{"formula": "isolated neutral H–Pt atom pair", "case": "lowest electronic state found, spin-unrestricted", "xc": "scalar-relativistic r²SCAN", "expectation value of the S² operator with the atoms 0.3 Å apart": 0.75, "expectation value of the S² operator with the atoms 0.35 Å apart": 0.75, "expectation value of the S² operator with the atoms 0.4 Å apart": 0.75, "expectation value of the S² operator with the atoms 0.45 Å apart": 0.75, "expectation value of the S² operator with the atoms 0.5 Å apart": 0.75, "expectation value of the S² operator with the atoms 0.6 Å apart": 0.75}